Simulation summary

crystal	system	theory	remark	result
V_O defect in the vicinity of the interface between HfO2/SiO2 and Si0.75Ge0.25(001) coherently strained to Si	2.6 Å into the amorphous SiO2 from interface 1, the upper (001) face of Si0.75Ge0.25 against SiO2, total charge 0, reaction: among the atoms of Si-Si + HF, a step that breaks F-H and forms Hf-O, O-Hf, Si-H and Si-F	HSE06	one path at one site in one model; a more direct path may be much lower; the reactants have a lower arrangement; not checked against measurements	E_a (forward) 0.78 eV
Si₂Ge≡Si• defect at the SiO2/Si0.5Ge0.5(001) interface, Si0.5Ge0.5 pseudomorphic to Si	0.8 Å into the Si0.5Ge0.5 from interface 2, total charge 0, reaction: Si-H + HF → Si-F + H2	HSE06	one path at one site in one model; the reactants have a lower arrangement; not checked against measurements	E_a (forward) 1.49 eV; ΔE = E_final − E_initial -0.25 eV
three-coordinated Si defect (2 × Si, 1 × O neighbors) near the interface of Si(001) with HfO2	0.4 Å into the Si from interface 1, the upper (001) face of Si against HfO2, total charge 0, reaction: Si• + HCl → Si-Cl + H	r2SCAN+rVV10	one path at one site in one model; the released atom ends up bonded, not free; the start was held apart, and is no minimum; a doubtful saddle; no saddle lies above both ends; the climb out of an intermediate well exceeds this barrier; more than one step, with one saddle converged; not checked against measurements	E_a (forward) 0.00 eV
SiO2-covered Si(110) capped with HfO2	Si dangling bond (backed by three Si, a centre of the Pb family) near the interface, 0.6 Å into the Si from interface 4, the lower (110) face of Si against SiO2, total charge 0, reaction: Si• + H2 → Si-H + H	HISS	one path at one site in one model; the released atom ends up bonded, not free; the same calculation in HSE06 missed its lab check	E_a (forward) 1.14 eV; reverse energy barrier 1.20 eV; ΔE = E_final − E_initial -0.06 eV
a Si dangling bond (backed by two O and one Si) near the interface of SiO2 on Si(001) (model 2)	0.9 Å into the amorphous SiO2 from interface 1, total charge 0, reaction: Si-H + H2S → Si-SH + H2	r2SCAN	one path at one site in one model; not checked against measurements	E_a (forward) 1.67 eV; reverse energy barrier 1.31 eV; ΔE = E_final − E_initial 0.37 eV
ordinary near-interface O atom in the a-Al2O3/SnO(001) system	6.0 Å into the amorphous Al2O3 from interface 1, total charge +1, reaction: O-H → H on another O, sought towards the channel's middle	HSE06+D3(BJ)	one path at one site in one model; not checked against measurements	E_a (forward) 0.63 eV
intact Si–Si bond near the interface between SiO2 and relaxed Si0.25Ge0.75(001)	0.7 Å into the Si0.25Ge0.75 from interface 2, total charge 0, reaction: Si-Si + NH3 → Si-NH2 + H-Si	HISS	one path at one site in one model; an end point may not be fully relaxed; more than one step, with one saddle converged; the path dips below its start; not checked against measurements	E_a (forward) 2.12 eV
an O vacancy near the interface of SiO2 on the polar faces of GaN	1.1 Å into the amorphous SiO2 from interface 2, the N face, (000-1), of GaN against SiO2, total charge 0, reaction: Si-Si + H2 → Si-H + H-Si	r2SCAN+rVV10	one path at one site in one model; not checked against measurements	E_a (forward) 2.45 eV; reverse energy barrier 1.77 eV; ΔE = E_final − E_initial 0.67 eV